Computed values

compound; symmetry; system; functional; electronic DOS in a window of about ±0.4 eV centered on the Fermi energy [states/eV per atom]
Al2Zn13; R-3m; H_i^{×} defect, supercell of 30 atoms; r2SCAN; 0.249
Fr3As; P63/mmc; neutral O interstitial, 24-atom cell; HSE06; 0.947